Calculations on TmOI [P4/nmm] with r2SCAN+D4 yield an energy of formation of -3.08 eV per atom.
Calculations on Ba2 O7 Sn2 Sr1 [I4/mmm, no. 139] with r2SCAN yield an energy of formation of -2.54 eV per atom.
With HSE06, we obtain for cristobalite-type BPO4 an energy of formation of -2.42 eV per atom.
Calculations on benitoite-type BaTiSi3O9 with r2SCAN yield an energy of formation of -3.20 eV per atom.
With r2SCAN, we obtain for Cu1 Rh2 Te4 [Fd-3m, no. 227] an energy of formation of -0.40 eV per atom.
Calculations on K1 Lu1 O2 [R-3m, no. 166] with r2SCANh yield an energy of formation of -3.02 eV per atom.
Calculations on Pt2 Se1 Te2 [R-3m, no. 166] with r2SCAN yield an energy of formation of -0.40 eV per atom.
Calculations on B1 Ni2 [I4/mcm, no. 140] with r2SCAN yield an energy of formation of -0.29 eV per atom. When it is measured, the formation enthalpy is -63.8 kJ/mol (tetragonal, 298 K).
With r2SCAN, we obtain for Bi1 Ho1 O3 [R3c, no. 161] an energy of formation of -2.57 eV per atom.
Calculations on Ga1 N2 Ti4 [Cmcm, no. 63] with r2SCAN yield an energy of formation of -1.38 eV per atom.
With r2SCAN+rVV10, we obtain for NiAs-type TiAs an energy of formation of -1.08 eV per atom.
Calculations on Ge2 Mo1 Sc2 [P4/mbm, no. 127] with r2SCAN yield an energy of formation of -0.67 eV per atom.